First-principles data

PBEsol on r2SCAN+rVV10 geometries run on isolated slab with 6 metal-atom layers built from bulk P42/nmc Hf0.5Zr0.5O2 in the (110) orientation, indexed with a = 3.6 Å, b = 3.6 Å, c = 5.2 Å, Hf and Zr on alternating planes, each surface with 2 added O in peroxide form per 26 Å² (remark: not checked against measurements) finished: parent bulk phase energy with the monoclinic (P21/c) bulk set to zero = 106.6 meV per cation